Calculated properties

[PBE0-D3(BJ)/SMD//B3LYP-D4 with 12 explicit outer waters] addition of one HO₂⁻ ligand to [Ga(HO₂)₂(H₂O)₄]⁺ in water to form neutral [Ga(HO₂)₃(H₂O)₂] with loss of 2 H₂O, ligand, in any protonation state: peroxide (remark: the same calculation in ωB97M-V/SMD missed its lab check; the method's mean absolute error on like measurements is 2.2 log units): log10 of the stability constant at 25 °C = 2.2